CsRbKCdF5 (Imm2) by HSE06 hybrid DFT (remark: doubtful: it includes the strain energy of another functional's geometry) -> energy of mixing from CsK2CdF5 and CsRb2CdF5 in the Immm structure 2.558 meV/atom